Within LDA, a (001)-oriented surface of monoclinic Ge₄Si (C2/m, monoclinic) (hydrogen-terminated film, 11.0 Å thick) (remark: doubtful: it includes the strain energy of another functional's geometry) is found to have a surface energy relative to the bulk and H2 molecules of 0.209 J/m².

Within WC, a (101̄0)-oriented surface of 2H-SiC (P6₃mc, hexagonal) (hydrogen-terminated film, 8.0 Å thick) (remark: doubtful: it includes the strain energy of another functional's geometry) is found to have a surface energy relative to the bulk and H2 molecules of 0.021 J/m².

Within SevenNet-0 (machine-learned potential), the (001) surface of diamond-cubic Ge (Fd-3m) (8.6 Å film, hydrogen-capped) is found to have a surface energy relative to the bulk and H2 molecules of 0.368 J/m².

Within r2SCAN, a (100)-oriented surface of monoclinic SnSi₃ (P2/m, monoclinic) (hydrogen-terminated film, 17.1 Å thick) is found to have a surface energy relative to the bulk and H2 molecules of 0.238 J/m².

Within BLYP, a (112̄0)-oriented surface of rhombohedral GeSi₃ (R3m, rhombohedral) (hydrogen-terminated film, 7.8 Å thick) (remark: doubtful: it includes the strain energy of another functional's geometry) is found to have a surface energy relative to the bulk and H2 molecules of -0.027 J/m².

A (112̄0)-oriented surface of trigonal Sn₂SiGe₃ (P3m1, trigonal) (hydrogen-terminated film, 4.2 Å thick) was studied in PET-OMat-S (machine-learned potential), where its surface energy relative to the bulk and H2 molecules equals 0.215 J/m².

Within LDA, the (010) surface of SiGe (Pmm2) (21.8 Å film, hydrogen-capped) is found to have a surface energy relative to the bulk and H2 molecules of 0.072 J/m².

Within AM05, a (001)-oriented surface of diamond cubic Si (Fd3̄m, cubic) (hydrogen-terminated film, 9.6 Å thick) (remark: doubtful: it includes the strain energy of another functional's geometry) is found to have a surface energy relative to the bulk and H2 molecules of 0.491 J/m².

A (111)-oriented surface of alpha-Sn (hydrogen-terminated film, 3.8 Å thick) was studied in optB88-vdW, where its surface energy relative to the bulk and H2 molecules equals 0.392 J/m².

A (001)-oriented surface of monoclinic Ge₇Si (C2/m, monoclinic) (hydrogen-terminated film, 8.0 Å thick) was studied in r2SCAN (remark: doubtful: it includes the strain energy of another functional's geometry), where its surface energy relative to the bulk and H2 molecules equals 0.348 J/m².

A (101̄0)-oriented surface of trigonal SnGe (P3̄m1, trigonal) (hydrogen-terminated film, 11.3 Å thick) was studied in PET-MAD-S 1.6 (machine-learned potential), where its surface energy relative to the bulk and H2 molecules equals 0.285 J/m².

A (110)-oriented surface of cubic C (Fd3̄m, cubic) (hydrogen-terminated film, 3.8 Å thick) was studied in PBEsol (remark: doubtful: it includes the strain energy of another functional's geometry), where its surface energy relative to the bulk and H2 molecules equals -0.831 J/m².